Calculated properties

Compound	Case	Functional	Remark	Result
V_O in amorphous In-Zn-O (In:Zn = 1:3 at. ratio)	number of atoms: 153, sample index: 7	HSE06 (relaxed in HSE06) + transition-state theory with r2SCAN prefactors	a learned potential made the glass; not checked against measurements; corrected for the glass's own relaxation	log10 of the defect diffusion coefficient in cm²/s for charge state +2 at 100 °C -18.3; log10 of the defect diffusion coefficient in cm²/s for charge state +2 at 200 °C -14.8; log10 of the defect diffusion coefficient in cm²/s for charge state +2 at 300 °C -12.6; log10 of the defect diffusion coefficient in cm²/s for charge state +2 at 400 °C -11.1
O-site vacancy in amorphous quaternary In–Ga–Zn–O, In:Ga:Zn = 3:2:1	number of atoms: 174, sample index: 2	DD-PBE0 + transition-state theory with r2SCAN prefactors	a learned potential made the glass; not checked against measurements; the highest saddle's energy is only estimated; corrected for the glass's own relaxation	common logarithm of the defect's effective diffusion coefficient in cm² s⁻¹, 100 °C, EF = EC, trapping at charge 0 included -30.3; common logarithm of the defect's effective diffusion coefficient in cm² s⁻¹, 200 °C, EF = EC, trapping at charge 0 included -23.8; common logarithm of the defect's effective diffusion coefficient in cm² s⁻¹, 300 °C, EF = EC, trapping at charge 0 included -19.6; common logarithm of the defect's effective diffusion coefficient in cm² s⁻¹, 400 °C, EF = EC, trapping at charge 0 included -16.6
an O vacancy in amorphous In-Ga-Zn oxide (In:Ga:Zn = 2:1:3)	162-atom sample no. 5	HSE06 (relaxed in HSE06) + transition-state theory with r2SCAN prefactors	a learned potential made the glass; not checked against measurements	common logarithm of the defect's effective diffusion coefficient in cm² s⁻¹, 100 °C, EF = EC, trapping at charge 0 included -21.3; common logarithm of the defect's effective diffusion coefficient in cm² s⁻¹, 200 °C, EF = EC, trapping at charge 0 included -17.3; common logarithm of the defect's effective diffusion coefficient in cm² s⁻¹, 300 °C, EF = EC, trapping at charge 0 included -14.6; common logarithm of the defect's effective diffusion coefficient in cm² s⁻¹, 400 °C, EF = EC, trapping at charge 0 included -12.7
an O vacancy in amorphous In-Zn oxide (In:Zn = 1:2)	156-atom sample no. 3	r2SCAN + transition-state theory	a learned potential made the glass; not checked against measurements	common logarithm of the defect's effective diffusion coefficient in cm² s⁻¹, 100 °C, EF = EC, trapping at charge 0 included -19.4; common logarithm of the defect's effective diffusion coefficient in cm² s⁻¹, 200 °C, EF = EC, trapping at charge 0 included -15.7; common logarithm of the defect's effective diffusion coefficient in cm² s⁻¹, 300 °C, EF = EC, trapping at charge 0 included -13.2; common logarithm of the defect's effective diffusion coefficient in cm² s⁻¹, 400 °C, EF = EC, trapping at charge 0 included -11.5